hexagonal La<sub>2</sub>O<sub>3</sub>, Zr<sub>La</sub> / DFT-r2SCAN / Bader charge on Zr for defect charge state q = +1 2.62 e / Bader charge on Zr for defect charge state q = -1 1.97 e
fluorinated (-111)-oriented slab of monoclinic ZrO<sub>2</sub> with 18.0 × 10¹⁴ fluorine atoms per cm², top Zr atom (originally bonded to already come out onto the surface, 6.4 Å from its site, and has 6 F) carrying 3 C2H5 (the surface has 3 F fewer), in a rebuilt form of the surface, 1.33 nm² cell / r2SCAN+rVV10 (remark: includes a rearrangement of the surface; the surface has many rebuilt forms, and lower ones may exist; the surface is metastable, as it has a lower form) / Bader charge q of the zirconium atom 2.29 e / summed ligand Bader charge -1.40 e / outward relaxation of the Zr atom -0.33 Å / shortest bond distance from the Zr atom to the surface 2.19 Å / number of remaining Zr–surface bonds 2